DFT results

With r2SCAN, we obtain for CaSc4Ir5 (P4/mmm) a volume of 17.1 Å³ per atom.